Calculated properties

At the PBEsol level, the (100) orthorhombic PtPdGeSi surface in Pmn2_1, orthorhombic (slab thickness = 5.4 Å) shows a surface energy of 1.51 J/m2.

According to vdW-DF-cx, a sheet of W2MoS6 in Cm (1 layer) (remark: doubtful: it includes the strain energy of another functional's geometry) has an energy of formation of -0.98 eV/atom.

At the PET-OMat-S (machine-learned potential) level, HfTa2Ge2Si4 in C222 shows a shear modulus (Hill average) of 107.0 GPa and a Young's modulus (Hill average) of 262.4 GPa.

At the PBEsol level, a neutral O-site vacancy (site 2 of 4) in monoclinic LaYTa2O8 in P2, monoclinic (periodic cell with 24 atoms) shows a largest shift of a host atom of 0.244 Å.

At the HSE06@PBE level, CdTe shows a calculated band gap of 1.58 eV. Experimentally, it has a band gap of 1.5 eV (bulk).

At the SCAN level, Ba2CaPbO in P4/mmm (remark: doubtful: it includes the strain energy of another functional's geometry) shows an energy of formation of -1.58 eV/atom.

According to PET-OMat-S (machine-learned potential), a neutral Ti-site vacancy (site 2 of 2) in monoclinic Ti2IrPdSi4 in Pm, monoclinic (relative to the pure elements, supercell of 32 atoms) has a defect formation energy of 1.32 eV.

At the PBEsol level, monoclinic Zr4AgCu in C2/m, monoclinic shows a volume of 19.7 Å³/atom.

According to PBE+D4, S replacing P in rhombohedral K4PCl in R-3m, rhombohedral (substituted fraction x = 1/4) has a density of states within about 0.4 eV of the Fermi level of 0.119 states/eV per atom.

At the r2SCAN level, In replacing Sn in trigonal MoSnSi in P3_212, trigonal (substituted fraction x = 1/9) shows a substitution energy of -0.08 eV.

According to MACE-MPA-0 (machine-learned potential), tetragonal Ba2Ti2S5O in I4/mmm, tetragonal has a shear modulus (Hill average) of 43.05 GPa, a Young's modulus (Hill average) of 108.8 GPa, a highest zone-centre vibration of the computed cell of 457.6 cm⁻¹, a Poisson's ratio (Hill average) of 0.263, a longitudinal speed of sound in a polycrystal of 5.568 km/s and a transverse speed of sound in a polycrystal of 3.157 km/s.

At the PBE level, Br replacing Te (6-fold site) in a sheet of Sb2Te3 (x_Br = 8.33%) shows a work function of 4.12 eV.

According to PBE, the (010) monoclinic BaNCSCl surface in P2_1/m, monoclinic (slab thickness = 9.3 Å) has an ionization energy of 5.78 eV.

At the r2SCAN level, a neutral Si-on-Sn antisite (next to 3 Ge and 1 Si) in Sn2GeSi in P3m1 (32-atom cell, from the pure elements) shows a defect formation energy of 0.14 eV.

According to PW91, BaSbBr in Fdd2 has an energy of formation of -1.15 eV/atom.

At the rVV10 level, Br replacing Te (site 4 of 8) in monoclinic VMo3Te8 in Pm, monoclinic (substituted fraction x = 1/16) shows a substitution energy of -0.58 eV.